First-principles data

[Hf(C2H3NO2)(OH)4]2- in aqueous media, octahedral, singlet, ligand bound by 1 O on N and 1 carbonyl O; ligand, in any protonation state: acetohydroxamate
functional: ωB97M-V/SMD//B3LYP-D4 with 12 explicit outer waters
total IAO charge on the outer water molecules: -0.67 e

[Sn(C3H4N2)2(H2O)3]2+ (solvent: water), roughly square pyramidal, singlet, ligand bound by 2 ring N, protonated at ring N ×2; ligand, in any protonation state: pyrazole
functional: ωB97M-V/SMD//B3LYP-D4 with 12 explicit outer waters
remark: a structure keeps a stray imaginary mode
total IAO charge on the outer water molecules: 0.43 e

aqueous [Bi(NH3)3(H2O)5]³⁺ ion, dodecahedral, S = 0
functional: ωB97M-V/SMD//B3LYP-D4 with 12 explicit outer waters
total IAO charge on the outer water molecules: 0.45 e

aqueous [V(C2H6O7P2)(H2O)4]⁺, octahedral, triplet, ligand bound by 2 phosphoryl O, protonated at alcohol O and phosphoryl O ×2; ligand, in any protonation state: 1-hydroxyethane-1,1-diphosphonate
functional: ωB97M-V/SMD//B3LYP-D4 with 12 explicit outer waters
total IAO charge on the outer water molecules: 0.44 e